First-principles data

gas-phase reaction WCl5 + Si(CH3)(OSiH3)3 → W(CH3)Cl4 + SiCl(OSiH3)3, second reactant: a molecular model of a methyl; surface modeled: a low-k organosilicate by PBE0-D3(BJ)//ωB97X-D3(BJ) (remark: not checked against measurements; strong spin-orbit coupling is left out) => activation enthalpy ΔH‡ at 298 K for the doublet pathway from isolated reactants 138.5 kJ mol⁻¹
RuCl2⁺ formation from gas-phase RuHCl2 (e⁻ + RuHCl2 → RuCl2⁺ + H + 2e⁻) by B2GP-PLYP-D3(BJ)//ωB97X-D3(BJ) (remark: not checked against measurements) => thermochemical onset at 0 K 11.87 eV
CH3C* dissociation into CH2C* and H* on the Si-terminated C49-TiSi2(021) surface (a < c < b) by harmonic transition-state theory on optB88-vdW//rev-vdW-DF2 (remark: the same calculation in rev-vdW-DF2 missed its lab check on barriers) => log10(k1/s⁻¹), forward step, T = 200 °C 1.6, log10(k1/s⁻¹), forward step, T = 300 °C 3.4, log10(k1/s⁻¹), forward step, T = 400 °C 4.7, log10 of the reverse rate constant in s⁻¹ at 300 °C, per site at unit coverages 6.4
electron ionization of gaseous Re(OH)2 with neutral loss of Re(OH) to leave OH⁺ and 2 free electrons by r2SCAN-D4//ωB97X-D3(BJ) (remark: not checked against measurements; a ground state's spin is unsure) => thermochemical onset at 0 K 17.64 eV